## bare Ru(0001) versus methylated amorphous SiO2 (a model of SiOCH), with 2.8 Si-CH3 and 1.4 OH per nm², initial uptake of bis(cyclopentadienyl)ruthenium after the inhibitor aniline (100 Pa; a layer with a one-molecule gap in each cell wherever it stays), precursor at 10 Pa
transition-state theory on r2SCAN+rVV10 (no better than guessing on published processes) results
remark: this method missed its lab check on sticking probabilities; first steps on ideal surfaces, not a film's selectivity; one patch of a glass that a learned potential made; the slab may have a lower form; this approach missed its lab check on selectivity; uptake on Ru(0001) may be too high; uptake on SiOCH is rough
base-10 logarithm of the uptake rate on Ru(0001) relative to SiOCH at 150 °C: 23.9
base-10 logarithm of the uptake rate on Ru(0001) relative to SiOCH at 250 °C: 19.2
base-10 logarithm of the uptake rate on Ru(0001) relative to SiOCH at 350 °C: 16.1